DFT results

| crystal | case | functional | remark | result |
|---|---|---|---|---|
| unsupported (011) nanosheet comprising 8 cationic layers of antipolar Pbca-ZrO2 | hkl in the 10.1 × 5.3 × 5.1 Å cell setting, 3 H2O/74 Å² adsorbed on each face | r2SCAN+rVV10 | not checked against measurements; sensitive to the arrangement of H | mean nearest-neighbor cation–anion distance in cation layer 1 from the face with higher E_vac 2.104 Å; mean nearest-neighbor cation–anion distance in cation layer 2 from the face with higher E_vac 2.151 Å; mean nearest-neighbor cation–anion distance in cation layer 3 from the face with higher E_vac 2.149 Å; mean nearest-neighbor cation–anion distance in cation layer 4 from the face with higher E_vac 2.151 Å; mean nearest-neighbor cation–anion distance in cation layer 5 from the face with higher E_vac 2.151 Å; mean nearest-neighbor cation–anion distance in cation layer 6 from the face with higher E_vac 2.149 Å |
| gas-phase dissociation SiMe2(SiH3) → SiMe(SiH3) + CH3 | - | r2SCAN-D4//ωB97X-D3(BJ) | not checked against measurements | D_0 2.96 eV |
| SiO2 (amorphous, 4.1 surface OH per nm²) | C atom (in CH3; bonded to 3 H, and to Si of the surface) of reacted AlMe3 (split into C2H6Al (on O) and CH3 (on Si)), surface coverage 0.69 nm⁻² | r2SCAN+rVV10 | one small patch, and a learned potential made the glass; the surface is metastable, as it has a lower form; other products may be lower | length of the C–H bond 1.09 Å; length of the C-Si bond to the substrate 1.82 Å; z − z(top heavy atom of the adsorbate-free surface) 0.7 Å |
| pseudomorphic Ir on Cu(110) | - | r2SCAN+rVV10 | this method missed its lab check on wetting | energy change per atom on transferring metal from its unstrained bulk to monolayer 1 (negative when it wets) 1.09 eV; layer-resolved formation energy per atom, ML 2, relative to unstrained bulk metal 0.11 eV; layer-resolved formation energy per atom, ML 3, relative to unstrained bulk metal 0.54 eV; Δγ = (EML/sub − E_sub − N E_bulk)/A 1.95 J m⁻²; average energy per atom to desorb the whole first monolayer as free atoms 6.49 eV; energy cost per atom of placing the first monolayer in the second layer, with the substrate's top layer above it -0.65 eV |